First-principles data

When PbCdGeSe<sub>4</sub> (space group I-4) is calculated with DFT (PBEsol), the harmonic mean of the directional hole effective masses is 0.670 m_e. We ran DFT (PBE) on ordered Sn<sub>0.5</sub>Si<sub>0.5</sub>O<sub>2</sub> (space group P2) (+0.75% uniaxial strain along [010]) (remark: doubtful) and found that its harmonic mean of the directional hole effective masses is 5.611 m_e.